RPBE run on WTaTe4 [P-6m2, hexagonal], V_Te (q = 0) center (next to 3 W), 24 atoms per supercell (remark: doubtful) finished: density of states within about 0.4 eV of the Fermi energy = 0.505 states/eV per atom